At the r2SCAN level, the v_Be-v_O complex in bromellite (beryllium oxide) (charge state -2) (remark: such values missed their lab check, which had only other elements) shows an average change in beryllium 1s binding energy from its perfect-crystal value for 3 atoms 1.9 Å from the defect center (initial-state approximation) of -1.16 eV, an average change in beryllium 1s binding energy from its perfect-crystal value for 6 atoms 2.8 Å from the defect center (initial-state approximation) of -1.58 eV, an average change in beryllium 1s binding energy from its perfect-crystal value for 3 atoms 3.3 Å from the defect center (initial-state approximation) of -1.55 eV and a defect-induced change in the 1s binding energy of one beryllium atom 3.5 Å from the center of the defect (initial-state model, relative to the perfect crystal) of -0.96 eV.